Q: What does DD-r2SCAN give for Si on Al's site next to a vacancy of N in wurtzite AlN (P63mc) (net spin 1 μB at charge -1 and 0 μB at charge -2, in a metastable form at charge -2) (remark: one charge is never the lowest (negative U); a lower electronic state was found; such values missed their lab check)?
A: The E_rel (q = -1, from the q = -2 geometry) is 0.77 eV, the Huang–Rhys factor in charge state -1, starting from the geometry of charge state -2 is 13, the effective phonon energy ħΩ in charge state -1, along the -1/-2 configuration coordinate is 53 meV, the E_rel (q = -2, from the q = -1 geometry) is 0.74 eV, the Huang–Rhys factor in charge state -2, starting from the geometry of charge state -1 is 12 and the effective phonon energy ħΩ in charge state -2, along the -1/-2 configuration coordinate is 53 meV.

Q: What does DFT-r2SCAN give for Li migration by the interstitial mechanism in ZrSi2 (Cmcm) (axes c < a < b)?
A: The q_Bader(Li) at the transition state is 0.81 e, the magnetic moment of Li at the transition state is 0 Bohr magnetons, the V_rel (saddle point) is 14.5 Å3, the shortest Li-Si interatomic distance at the saddle point is 2.26 Å and the shortest Li-Zr interatomic distance at the saddle point is 2.69 Å.

Task: estimate the DD-PBE0 on HSE06 geometries result for Al on Ti's site next to F on O's site in tetragonal SrTiO3 (I4/mcm) (charge +1, spin 1/2, on the O site with 4 Sr and 2 Ti at a mean 2.49 Å, about C1 symmetry) (remark: some of the distortion may be the host's own).
Answer: summed spin population Σρ(Al) -0.01 electrons, summed spin population Σρ(F) 0.00 electrons, summed spin population Σρ(O) 1.05 electrons, summed spin population Σρ(Sr) -0.01 electrons and summed spin population Σρ(Ti) -0.03 electrons

Q: What does DD-r2SCAN give for a Ga–C defect pair (Ga_As–C_As) in GaAs (lowest-energy configuration for each charge state) (remark: the spin is unsure)?
A: The relaxation volume for q = -1, EF at the VBM is -19.4 Å3, the V_rel (q = -1, EF = CBM) is -37.6 Å3, the minimum dE_f/dε over defect orientations for biaxial tensile strain in the (001) plane, q = -1, EF at the VBM is 56 meV/%, the maximum dE_f/dε over defect orientations for biaxial tensile strain in the (001) plane, q = -1, EF at the VBM is 128 meV/%, the strain derivative of the defect formation energy for uniaxial stress along [110] (tensile strain positive), charge state -1, EF at the VBM, minimum over defect orientations is 27 meV/% and the max. dE_f/dε over orientations (uniaxial stress ∥ [110], tensile ε > 0, q = -1, EF = E_VBM) is 99 meV/%.

Task: estimate the HSE06-D3(BJ)//r2SCAN+rVV10 result for the etch step (*O)2(*S)SiF + H(g) → (*O)2SiHF + *S• (H• breaking the Si-S back bond, from the Si side; S in place of one of the site's O neighbours) on α-cristobalite SiO2(101) with 4.9 single silanols per nm² (1.63 nm² cell) (remark: this method missed its lab check on barriers; a lower path may exist; semilocal DFT tends to lower or remove radicals' barriers).
Answer: ΔE‡ relative to the adsorbed reactants 0.45 eV, TS energy relative to isolated reactants 0.42 eV, activation energy of the reverse reaction 0.13 eV and overall reaction barrier, taken as the greatest climb from any state to one after it 0.45 eV

Task: estimate the RPBE ΔSCF on r2SCAN+rVV10 geometries result for an F atom (bonded to Ti of the surface; accepting an H bond from N; one of 2 alike) of reacted F2 (split into 2 × F (on Ti)) on TiN(111) with a complete NH monolayer at the would-be N positions (coverage 1.08 × 10¹⁴ cm⁻²) (remark: not checked against measurements; an idealized termination; other products may be lower).
Answer: F 1s XPS BE shift (ref. F bonded to F in F₂ gas, adsorbate-free surface WF added) -10.53 eV

Task: estimate the RPBE//r2SCAN+rVV10 result for β-Si₃N₄(0001) terminated with 6.0 OH and 6.0 NH per nm², at an adsorbed HF coverage of 0.7 per nm² (periodic surface cell, 1.50 nm² in area) (remark: the starting surface has a lower form).
Answer: vacuum-level shift ΔE_vac from the unmodified surface, with the slab-interior potential as reference -0.63 eV

Q: What does HISS give for H interstitial in amorphous In-Hf-Zn-O (In:Hf:Zn = 3:1:2) (145-atom supercell, sample 2, EF at the CBM, referenced to ½H₂) (remark: a learned potential made the glass; not checked against measurements)?
A: The defect formation energy at the lowest-energy site, q = +1 is -0.53 eV, the formation energy at the most stable site in charge state -1 (hydride only at charge -1) is 0.25 eV and the formation energy of the charge -1 defect at its most stable site as an OH group with two electrons trapped alongside is 0.34 eV.

Task: estimate the optB88-vdW//rev-vdW-DF2 result for the reaction Mo(CH2CHCH2)Cp(CO)2* + O* → Mo(CH2CCH2)Cp(CO)2* + OH* on Mo(321) precovered with 10.8 O per nm² (slab area 1.67 × 10⁻¹⁴ cm² per cell) (remark: the same calculation in rev-vdW-DF2 missed its lab check on clean surfaces' barriers; the barrier may be far too high, as the path may not begin at the reactant's lowest pose; the clean surface was searched harder than the layer; it binds differently on the clean surface; the clean surface's cell may differ in width; the clean surface's value is doubtful).
Answer: TS energy shift, covered minus clean surface, gas-referenced 6.24 eV

Task: estimate the DFT-r2SCAN result for Be migration by the vacancy mechanism in V2N (P-31m) (on V's site, paired with a vacancy of V) (remark: a structure wasn't relaxed in its final electronic state).
Answer: q_Bader(Be) at the transition state 1.43 e, magnetic moment of Be at the transition state 0 Bohr magnetons, V_rel (saddle point) -4.7 Å3 and shortest Be-N interatomic distance at the saddle point 1.83 Å

Q: What does DFT-r2SCAN give for an O atom (bonded to 1 In and 2 Ga at 1.82 to 2.10 Å) in a-InGaO (In:Ga = 1:2) (quenched sample no. 7, free of defects) (remark: such values missed their lab check; a learned potential made the glass)?
A: The ¹⁷O quadrupole coupling C_Q (eQV_zz/h) is 7.08 MHz and the η (EFG) is 0.35.

Q: What does HSE06 (relaxed in HSE06) + transition-state theory with r2SCAN prefactors give for H_O (one H on an O site) in amorphous In-Ga-Zn oxide with In:Ga:Zn = 3:1:2 (mean value over the sites) (remark: a learned potential made the glass; not checked against measurements; in r2SCAN it would probably ionise first at some sites)?
A: The base-10 logarithm of the transition-state-theory rate (per second) of the lowest-barrier H hop between metal neighbors, q = +1, 100 °C is -7.9, the base-10 logarithm of the transition-state-theory rate (per second) of the lowest-barrier H hop between metal neighbors, q = +1, 250 °C is -2.0 and the base-10 logarithm of the transition-state-theory rate (per second) of the lowest-barrier H hop between metal neighbors, q = +1, 400 °C is 1.2.